DFT results

When cubic HfP (No. 225) is calculated with a learned potential, on a structure that the potential relaxed and DFT didn't, the volume after relaxation with a machine-learning interatomic potential instead of DFT is 17.69 Å³ per atom, the formation energy from a machine-learning potential on its own relaxed structure without DFT relaxation is -1.384 eV per atom and the ML-potential decomposition energy (negative if stable, structure relaxed by the potential and not by DFT) is 59 meV atom⁻¹. We ran a learned potential, on a structure that the potential relaxed and DFT didn't on tetragonal Sc₇Ru₈Zn₁₆ (No. 123) and found that its volume after relaxation with a machine-learning interatomic potential instead of DFT is 15.22 Å³ per atom, its formation energy from a machine-learning potential on its own relaxed structure without DFT relaxation is -0.316 eV per atom and its ML-potential decomposition energy (negative if stable, structure relaxed by the potential and not by DFT) is 63 meV atom⁻¹.